r2SCAN gives LiIrAl2 [Fm-3m] a Re(ε) at 633 nm of -7.4 and an absorptive part ε_2 of the complex permittivity for 633 nm light of 4.0.
r2SCAN predicts that SrPdAg [Cmcm] has a volume-normalized absorption cross section of a small nanosphere in water (400–700 nm) of 32 μm²/μm³ and a volume-normalized absorption cross section of a small nanosphere in water (700–1350 nm) of 6.8 μm²/μm³.
r²SCAN+rVV10 gives Sb4Te3 [R-3m] a G of 22.0 GPa, a modulus of elasticity in tension of 54.4 GPa, a Poisson's coefficient ν of 0.23, a mass per unit volume of 6.41 g/cm³, a B of 30.9 GPa and an elastic anisotropy index Aᵁ of 2.3.
r²SCAN+rVV10 predicts that ordered K0.2Na0.8Br [C2/m] has a mean Bader atomic volume of potassium of 20.1 Å3, a mean Bader atomic volume of sodium of 9.8 Å3 and a mean Bader atomic volume of bromine of 43.1 Å3.
r²SCAN+rVV10 shifted to the HSE06 gap predicts that lithium hexahydroxoplatinate(IV) [P-3] has a refractive index in the long-wavelength limit of 1.86, an electronic contribution to the dielectric constant of 3.46, a 589 nm refractive index of 1.89, a zero-frequency electronic birefringence Δn(0) of 0.015, an optical birefringence at 589 nm of 0.013 and a V-number of 35.
r2SCAN predicts that α-lithium uranyl phosphate has a G of 24.6 GPa, a modulus of elasticity in tension of 63.1 GPa, a Poisson's coefficient ν of 0.28, a mass per unit volume of 5.22 g/cm³, a B of 39.3 GPa and an elastic anisotropy index Aᵁ of 2.1.
r2SCAN predicts that Pd5P2 [C2/c] has an imaginary part of the interband dielectric function at 0.5 eV of 73, an imaginary part of the interband dielectric function at 0.75 eV of 56, an imaginary part of the interband dielectric function at 1 eV of 39, an imaginary part of the interband dielectric function at 1.25 eV of 26, an imaginary part of the interband dielectric function at 1.5 eV of 22 and an imaginary part of the interband dielectric function at 2 eV of 17.
r2SCAN predicts that CaYAu2In4 [Amm2] has a density of states at the Fermi level with spin-orbit coupling of 0.24 per eV per atom.
r2SCAN gives Cu4ScS4 [I-42m] a NN Cu–S separation of 2.27 Å and a NN Sc–S separation of 2.40 Å.
r²SCAN+rVV10 predicts that Rb2ThI2Cl4 [I4/mmm] has an I 5p-band center vs. VBM (occupied states) of -0.63 eV, a number of 3p electrons per chlorine atom in filled states of 5.4 and a Cl 3p-band center vs. VBM (occupied states) of -1.79 eV.
r²SCAN+U predicts that Sr5FeMo4O15 [P1] has a V_zz at the Fe nucleus of 3.03 ×10²¹ V/m² and an asymmetry parameter of the electric field gradient at Fe of 0.21.
r2SCAN gives Zr8MoSn2 [Immm] a ρλ along the worst axis of 29.7 ×10⁻¹⁶ Ω m² and a spin polarization P of the electric current of -2 %.
r2SCAN predicts that Ti4SnC3 [P63/mmc] has a Re(ε) at 633 nm of 5.1 and an absorptive part ε_2 of the complex permittivity for 633 nm light of 25.
r²SCAN+rVV10 gives BiPtTe [P3m1] a number of 5s electrons per tellurium atom in filled states of 1.9, a barycentre of the filled part of the Te 5s band referenced to the Fermi energy of -11.68 eV, a number of 5p electrons per tellurium atom in filled states of 4.2 and a barycentre of the filled part of the Te 5p band referenced to the Fermi energy of -3.46 eV.
HSE06 predicts that ordered Na0.5Li1.5NpSe3 [C2/m] has a computed E_g of 1.58 eV.
r2SCAN predicts that W2RhPt [Cmmm] has a Re(ε) at 633 nm of 0.95 and an absorptive part ε_2 of the complex permittivity for 633 nm light of 36.